Computed values

tetragonal Ca$_{2}$ZnSn (P4/mmm), Ca$_{Sn}^{0}$ center, supercell of 32 atoms / optB88-vdW / density of states within about 0.4 eV of the Fermi level 0.454 states/eV per atom
cubic BaPdSi (P2$_{1}$3), Ge$_{Si}$ center, 1-in-8 replacement / SCAN / density of states within about 0.4 eV of the Fermi level 0.310 states/eV per atom
cubic Cu$_{3}$AsS$_{4}$ (P$\bar{4}$3m), Sn$_{As}$ center, 1-in-4 replacement / r2SCAN / density of states within about 0.4 eV of the Fermi level 0.371 states/eV per atom
Pt9AgCu2 (P4/mmm) / PBEsol / density of states within about 0.4 eV of the Fermi level 0.851 states/eV per atom